Calculated properties

IrCu in Cmmm by PBEsol => density 16.06 g/cm³, mean distance to the nearest neighbour 2.562 Å, lattice constant a 2.667 Å, lattice constant b 4.533 Å, lattice constant c 4.376 Å, mean distance from the Ir site to its 14 nearest neighbours 2.765 Å
GeAsSe, sheet, +2% uniaxial strain in its plane, at right angles to a shortest lattice vector by HSE06@PBE => calculated band gap 2.50 eV
O8Si2TiZr in I-4 by PBE => formation energy -2.88 eV per atom
AlInO6Rb6 in Cm by PBE => formation energy -1.63 eV per atom
Mg3S5TeZn3 in P3m1 by PBE => calculated band gap 0.47 eV
CNZr2 in R-3m by MACE-MPA-0 (machine-learned potential) => formation energy -1.35 eV per atom
O6Pb2SnTi in Pmm2, -1.5% (100) biaxial strain by PBE => calculated band gap 2.01 eV
molybdenum diselenide in Pa-3, at p = 1.5 GPa by rev-vdW-DF2 => density of states within about 0.4 eV of the Fermi level 0.626 states/eV per atom, spin polarisation near the Fermi level -14.18 %, largest spin moment on one atom 1.663 μB
ordered Ta0.5Nb0.5P in Pmm2 by PBE => density of states within about 0.2 eV of the Fermi level 0.178 states/eV per atom
Cs2FeGe2O6 in C222_1 by PBE+U => volume 18.8 Å³ per atom
MoAsBr in P-6m2 by PBE+D3(BJ) => formation energy -0.04 eV per atom
Li8OS3 in Pm-3m by PBEsol => hole mass (harmonic mean over directions) 0.765 m_e